DFT results

Compound; Space group; Functional; Remark; Formation energy [eV atom⁻¹]
magnesium scandium tungsten sulfide Mg2ScWS6; R3, rhombohedral; HSE06 hybrid DFT; -; -1.16
Zr4PdAg intermetallic; Cmmm, orthorhombic; DFT-LDA; -; -0.32
beryllium lead tin telluride BePb2SnTe4; P2/m, monoclinic; DFT (PBEsol); -; -0.15
rhodium scandium bromide RhScBr6; C2, monoclinic; r2SCAN+D3(BJ); -; -1.46
hexagonal ZrP; P63/mmc; DFT (PBEsol); -; -1.49
HgAs4Sb4S; R3m, rhombohedral; DFT-LDA; doubtful: it includes the strain energy of another functional's geometry; 0.14
ordered Ba0.2Ca0.8Te; C2/m, monoclinic; PBEsol+D3; -; -1.76
magnesium lead selenide MgPb2Se3; P-3m1, trigonal; r2SCAN meta-GGA; -; -0.90
Mg2CdSe2Te; Cmc21, orthorhombic; PET-OMat-S (machine-learned potential); -; -0.95
Ca4PSbBr2; P2/m, monoclinic; mBEEF; -; -1.64
titanium vanadium germanide TiVGe; Pmmn, orthorhombic; HSE06 hybrid DFT; doubtful: it includes the strain energy of another functional's geometry; -0.69
Zn2Ge2Bi3As; C2, monoclinic; DFT (PBEsol); -; 0.12
Al7As4Sb3; R3m, rhombohedral; r2SCAN+rVV10; doubtful: it includes the strain energy of another functional's geometry; -0.40
Mg2Pb5Se2Te5; R3m, rhombohedral; r2SCAN meta-GGA; -; -0.57
CdZnSi2P4; I-4; r2SCAN+SOC; -; -0.33
Rb2AuI; R-3m; SevenNet-l3i5 (machine-learned potential); -; -0.93